4H-SiC, As_C, 4H, hexagonal carbon site, +1 charge state, defect density 1e20 cm⁻³, electron-phonon scattering neglected, isotropic average
functional: PBEsol (partly with r2SCAN force constants) + T-matrix and Boltzmann transport
remark: the same calculation in r2SCAN missed its lab check on dopants that give free carriers
lattice thermal conductivity at 300 K (with only the defect's mass change): 189 W/(m K)